Simulation summary

HSE06 + spin-orbit coupling run on scheelite calcium tungstate, valence-band holes finished: Seebeck coefficient α for a doping density of 1e+18/cm³ at 900 K = 849 μV K⁻¹, Seebeck coefficient α for a doping density of 1e+19/cm³ at 900 K = 650 μV K⁻¹, Seebeck coefficient α for a doping density of 1e+20/cm³ at 900 K = 452 μV K⁻¹, Seebeck coefficient α for a doping density of 1e+21/cm³ at 900 K = 256 μV K⁻¹
HSE06 + spin-orbit coupling run on dicopper tin trisulfide in Cc, mobile electrons finished: Seebeck coefficient α for a doping density of 1e+18/cm³ at 900 K = -257 μV K⁻¹, Seebeck coefficient α for a doping density of 1e+19/cm³ at 900 K = -213 μV K⁻¹, Seebeck coefficient α for a doping density of 1e+20/cm³ at 900 K = -106 μV K⁻¹
HSE06 + spin-orbit coupling run on cadmium hexacyanoosmate(II) in P-31m, valence-band holes finished: Seebeck coefficient α for a doping density of 1e+18/cm³ at 900 K = 716 μV K⁻¹, Seebeck coefficient α for a doping density of 1e+19/cm³ at 900 K = 518 μV K⁻¹, Seebeck coefficient α for a doping density of 1e+20/cm³ at 900 K = 322 μV K⁻¹, Seebeck coefficient α for a doping density of 1e+21/cm³ at 900 K = 142 μV K⁻¹
HSE06 + spin-orbit coupling run on KInBr3 in P-3, valence-band holes finished: Seebeck coefficient α for a doping density of 1e+18/cm³ at 900 K = 712 μV K⁻¹, Seebeck coefficient α for a doping density of 1e+19/cm³ at 900 K = 514 μV K⁻¹, Seebeck coefficient α for a doping density of 1e+20/cm³ at 900 K = 315 μV K⁻¹, Seebeck coefficient α for a doping density of 1e+21/cm³ at 900 K = 113 μV K⁻¹
r2SCAN + spin-orbit coupling run on Y4Hf3O12 in P-1, valence-band holes (remark: The holes are so heavy that they may hop rather than move in bands, which the calculation assumes) finished: Seebeck coefficient α for a doping density of 1e+18/cm³ at 900 K = 859 μV K⁻¹, Seebeck coefficient α for a doping density of 1e+19/cm³ at 900 K = 661 μV K⁻¹, Seebeck coefficient α for a doping density of 1e+20/cm³ at 900 K = 462 μV K⁻¹, Seebeck coefficient α for a doping density of 1e+21/cm³ at 900 K = 265 μV K⁻¹
HSE06 + spin-orbit coupling run on sodium hexathiohypodiphosphate in C2/m, mobile electrons finished: Seebeck coefficient α for a doping density of 1e+18/cm³ at 900 K = -630 μV K⁻¹, Seebeck coefficient α for a doping density of 1e+19/cm³ at 900 K = -433 μV K⁻¹, Seebeck coefficient α for a doping density of 1e+20/cm³ at 900 K = -245 μV K⁻¹, Seebeck coefficient α for a doping density of 1e+21/cm³ at 900 K = -93 μV K⁻¹
r2SCAN + spin-orbit coupling run on C10H16Ag2I4N4 in P-1, valence-band holes finished: Seebeck coefficient α for a doping density of 1e+18/cm³ at 900 K = 707 μV K⁻¹, Seebeck coefficient α for a doping density of 1e+19/cm³ at 900 K = 509 μV K⁻¹, Seebeck coefficient α for a doping density of 1e+20/cm³ at 900 K = 310 μV K⁻¹, Seebeck coefficient α for a doping density of 1e+21/cm³ at 900 K = 108 μV K⁻¹
HSE06 + spin-orbit coupling run on HfZrON2 in I4mm, mobile electrons finished: Seebeck coefficient α for a doping density of 1e+18/cm³ at 900 K = -599 μV K⁻¹, Seebeck coefficient α for a doping density of 1e+19/cm³ at 900 K = -401 μV K⁻¹, Seebeck coefficient α for a doping density of 1e+20/cm³ at 900 K = -204 μV K⁻¹, Seebeck coefficient α for a doping density of 1e+21/cm³ at 900 K = -42 μV K⁻¹
r2SCAN + spin-orbit coupling run on LiCaN in Pnma, electrons finished: Seebeck coefficient α for a doping density of 1e+18/cm³ at 900 K = -495 μV K⁻¹, Seebeck coefficient α for a doping density of 1e+19/cm³ at 900 K = -300 μV K⁻¹, Seebeck coefficient α for a doping density of 1e+20/cm³ at 900 K = -129 μV K⁻¹
HSE06 + spin-orbit coupling run on MgHfN2 in R-3m, mobile electrons finished: Seebeck coefficient α for a doping density of 1e+18/cm³ at 900 K = -630 μV K⁻¹, Seebeck coefficient α for a doping density of 1e+19/cm³ at 900 K = -432 μV K⁻¹, Seebeck coefficient α for a doping density of 1e+20/cm³ at 900 K = -240 μV K⁻¹, Seebeck coefficient α for a doping density of 1e+21/cm³ at 900 K = -85 μV K⁻¹
HSE06 + spin-orbit coupling run on RbLiZn2O3 in P4_2/mnm, mobile electrons finished: Seebeck coefficient α for a doping density of 1e+18/cm³ at 900 K = -501 μV K⁻¹, Seebeck coefficient α for a doping density of 1e+19/cm³ at 900 K = -306 μV K⁻¹, Seebeck coefficient α for a doping density of 1e+20/cm³ at 900 K = -132 μV K⁻¹
HSE06 + spin-orbit coupling run on ordered Mg0.8Hg0.2S in R3m, valence-band holes finished: Seebeck coefficient α for a doping density of 1e+18/cm³ at 900 K = 651 μV K⁻¹, Seebeck coefficient α for a doping density of 1e+19/cm³ at 900 K = 452 μV K⁻¹, Seebeck coefficient α for a doping density of 1e+20/cm³ at 900 K = 254 μV K⁻¹, Seebeck coefficient α for a doping density of 1e+21/cm³ at 900 K = 68 μV K⁻¹